DFT results

[r²SCAN] O-vacancy–F complex near the interface of HfO₂ on SiO₂ on Si(001) (model 2), 0.0 Å beneath the top (001) surface of Si in contact with SiO₂, interface 1 (remark: one site in one model; not checked against measurements): defect binding energy (positive if binding is favorable) relative to F_i placed 6.6 Å inside the Si, with the Fermi energy at the VBM of Si = 1.61 eV, fluorine binding energy relative to its interstitial position 6.6 Å into the silicon (Fermi energy at the centre of the Si band gap, positive if favourable) = 1.61 eV, energy cost of moving the bound F to an interstitial site 6.6 Å into the Si when the Fermi level lies at the Si conduction band minimum (CBM) = 1.74 eV
[r2SCAN on HSE06 geometries] wurtzite AlN (P63mc), Hf on Al's site next to Ti on Al's site, charge -1, spin 3/2, about C1 symmetry (remark: the ground state is unsure): total aluminum spin population = 0.36 electrons, total hafnium spin population = 0.48 electrons, total nitrogen spin population = 0.55 electrons, total titanium spin population = 1.61 electrons
[rev-vdW-DF2//r2SCAN+rVV10] (110) MgF₂ surface, ligand transfer F* + SiCl4 → Cl* + SiFCl3, which hands Cl to a top Mg atom (originally bonded to 5 F), periodic surface cell, 1.58 nm² in area (remark: not checked against measurements): energy of the most strongly bound state found relative to the separated reactants = -0.82 eV
[HSE] trigonal Te, interstitial gold atom (remark: a lower state may be missing; a further charge may be stable; this method missed its lab check): highest stable charge state = 1 e, lowest stable charge state = 0.00 e
[HSE06 on r2SCAN+rVV10 geometries] wurtzite Al0.67Sc0.33N with Zn on 8.33% of the cation sites and Hf on 8.33% of the cation sites, stress-free, one quasi-random Al24Sc16Hf4Zn4N48 cell (remark: this method missed its lab check): calculated bandgap (counting any defect levels) = 3.35 eV
[r2SCAN+rVV10//rev-vdW-DF2] reaction W((CH3)3CN)2(N(CH3)2)2* → W((CH3)3CN)2(CH3NCH2)(N(CH3)2)* + H* on Si-terminated tetragonal WSi2(112) (remark: the same calculation in rev-vdW-DF2 missed its lab check): ETS relative to the gas-phase reactant = -1.70 eV
[rev-vdW-DF2] N₂ adsorbed on the Mo(110) surface precovered with 2.9 × 10^14 (CH₃)₃CN/cm², slab area 1.75 × 10⁻¹⁴ cm² per cell (remark: this method missed its lab check on clean surfaces): ΔE_ads (negative for stable adsorption) = -1.49 eV
[r2SCAN on HSE06 geometries] alpha-Al2O3 (R-3c), C on O's site next to Y on Al's site, charge 0, spin 1, about C1 symmetry, nucleus: Y with 5 O at 2.06 to 2.33 Å and 1 C at 2.35 Å, part of the defect, 2.35 Å from the atom with the most spin (remark: the isotropic part lacks core polarization): isotropic HFCC of ⁸⁹Y = -31.1 MHz, ⁸⁹Y uniaxial hyperfine constant (A∥ − a_iso)/2 = -5.12 MHz
[HSE06 ΔSCF on r2SCAN geometries] amorphous gallium zinc oxide with an atomic Ga:Zn ratio of 1:2, O atom (neighbours Ga at 1.88 Å (which has 5 O), Zn at 1.97 Å (4 O), Zn at 1.98 Å (3 O), Zn at 1.98 Å (3 O); 2.61 Å from the defect) at an O vacancy (charge 0; the missing O was bonded to 1 Ga and 2 Zn; nearest metals Ga at 1.5 Å, Zn at 1.5 Å, Zn at 2.1 Å, Ga at 3.2 Å and Zn at 3.4 Å) (remark: not checked against measurements; a learned potential made the glass): O 1s core-level shift (CLS) from the mean O binding energy in the pristine film = -0.05 eV
[r2SCAN + T-matrix and Boltzmann transport] GaSb (gallium antimonide), sodium incorporated on the gallium sublattice, charge state -2, off-site Na (interstitial–vacancy-like), free-carrier scattering neglected, defect concentration 1×10²⁰ cm⁻³ (remark: this method missed its lab check on dopants that give free carriers; the defect's scattering is probably a little low): average defect scattering rate of 0.5 THz phonons from the force-constant difference alone = 0.38 ns⁻¹, average defect scattering rate of 1 THz phonons from the force-constant difference alone = 19 ns⁻¹, average defect scattering rate of 1.5 THz phonons from the force-constant difference alone = 90 ns⁻¹, average defect scattering rate of 2 THz phonons from the force-constant difference alone = 100 ns⁻¹, average defect scattering rate of 3 THz phonons from the force-constant difference alone = 34 ns⁻¹
[r2SCAN+rVV10] Rh adatom on Pd(100) (remark: this method missed its lab check on barriers; the slab's magnetism may be an artefact): adatom migration barrier for hopping in the most favorable direction = 1.030 eV, energy barrier for the exchange mechanism with a surface atom = 0.788 eV
[DD-PBE0 on HSE06 geometries] α-quartz GeO₂ (P3₁21, #152), defect pair of silicon incorporated on the germanium sublattice and hafnium incorporated on the germanium sublattice, charge +1, spin 1/2, about C1 symmetry, nucleus: O with 1 Si at 1.61 Å and 1 Ge at 1.76 Å, 2.57 Å from the atom with the most spin (remark: HSE06, which gave the structure, may spread the hole too far): ¹⁷O Fermi contact term = -1.93 MHz, anisotropic part b of the ¹⁷O hyperfine interaction (A∥ = a_iso + 2b) = -4.40 MHz, ¹⁷O CQ = -6.00 MHz, net spin within the atom's Voronoi cell = 0.022 electrons